formula; space group; case; functional; result
InGaAl2O6; R3, no. 146; -1.2% biaxial strain in the (0001) plane; DFT (PBE); "E_strained − E_unstrained 4.437 meV per atom; average in-plane normal stress (+ tensile, − compressive) -5.478 GPa"
Cd4Se3S; Pm-3m, no. 221; -1% biaxial strain in the (001) plane; DFT-LDA; "E_strained − E_unstrained 2.096 meV per atom; average in-plane normal stress (+ tensile, − compressive) -1.653 GPa"
LaPd2Si2; I4/mmm, no. 139; +1.5% biaxial strain in the (001) plane; DFT (PBEsol); electronic density of states near the Fermi level (within about 0.2 eV) 0.488 states/eV per atom
InS; C2/m, no. 12; -0.5% biaxial strain in the (001) plane; rev-vdW-DF2; hole eff. mass (directional harmonic avg.) 0.323 m0
TaNb2P3; Imm2, no. 44; -; DFT (PBEsol); ΔH_f -1.07 eV/atom
InAlO3; R3c, no. 161; -2% biaxial strain in the (0001) plane; DFT (PBEsol); perpendicular strain ε_⊥ along the (0001) normal 1.533 %
TaMo2CrN4; P-6m2, no. 187; -; DFT (PBEsol); volume per atom 9.6 Å³/atom
Ni2ZnSi; Fm-3m; -; DFT (PBEsol); bulk modulus B_0 199 GPa